- uncharged aqueous species [Ti(SO₃)(OH)₂(H₂O)₂], distorted octahedral, singlet, ligand bound by 2 O; ligand, in any protonation state: sulfite: ωB97M-V/SMD//B3LYP-D4 with no outer waters lowest Wiberg bond order from Ti to the ligand's O 0.52, highest Wiberg bond order from Ti to the ligand's O 0.65, WBI_min(Ti–OH) 1.05, largest Ti–hydroxide Wiberg bond order 1.06, smallest WBI between Ti and a coordinated water molecule 0.27, WBI_max(Ti–OH₂) 0.33